Calculated properties

An inhibitor layer of phenylphosphonic acid (bound by PhPO3H2 + OH* → PC6H6O3* + H2O) on a-SiO2 (4.1 OH/nm²) (grafting density 0.7 molecules/nm², 1.45 nm² simulation cell) was studied in r2SCAN+rVV10 (remark: one patch of a glass that a learned potential made; the slab has a lower form), where its average O-Si bond length to the surface equals 1.63 Å, its average Bader partial charge of the largest surface-bound fragment of a molecule equals -0.82 e and its dipole moment change per cell with respect to the uninhibited surface (positive end outward = positive) equals 0.17 e Å.